Calculated properties

* substitutional Zn on the Ni site in amorphous Ni60Nb40, unweighted average over sites: r²SCAN (remark: not checked against measurements; a learned potential made the glass; only 2 sites gave a value; sites were chosen for an easy hop of the host's atom) attractive interaction energy with a neighbouring Ni vacancy (negative if repulsive) 0.09 eV, activation barrier for a jump into an adjacent vacant Ni site 0.12 eV